{"compound": "Se2SnTe2Zr", "system": "two-dimensional (2D) nanosheet", "method": "GGA-PBEsol", "work function φ [eV]": 5.4}
{"compound": "Te2V", "system": "two-dimensional (2D) nanosheet", "method": "LDA", "work function φ [eV]": 4.9}
{"compound": "RhO2", "system": "sheet, on the lattice of PtO2", "method": "GGA-PBEsol", "work function φ [eV]": 6.9}
{"compound": "HfMoS4", "system": "two-dimensional (2D) nanosheet", "method": "LDA", "work function φ [eV]": 6.4}
{"compound": "Se2Ta", "system": "two-dimensional (2D) nanosheet, +1% biaxial strain in its plane", "method": "r²SCAN", "work function φ [eV]": 5.6}
{"compound": "Au2Se2Te", "system": "two-dimensional (2D) nanosheet", "method": "HSE", "remark": "doubtful: this k-mesh is coarse for a metal", "work function φ [eV]": 5.0}
{"compound": "O6SW", "system": "two-dimensional (2D) nanosheet", "method": "GGA-PBE", "remark": "doubtful", "work function φ [eV]": 8.5}
{"compound": "GeSc2Te4", "system": "two-dimensional (2D) nanosheet, +2.4% biaxial strain in its plane", "method": "r²SCAN", "remark": "doubtful", "work function φ [eV]": 4.9}